Simulation summary

a-SiO2 (4.1 OH/nm²), reaction O-H* + SiPh(OMe)3 → O-SiPh(OMe)2* + MeOH (SiPh(OMe)3 = trimethoxy(phenyl)silane), 1.45 nm² cell; r2SCAN+rVV10 (remark: one patch of a glass that a learned potential made; the slab has a lower form); partial charge of the reacting H atom at the transition state from Bader analysis 0.65 e; partial charge of the reacting Si atom at the transition state from Bader analysis 3.22 e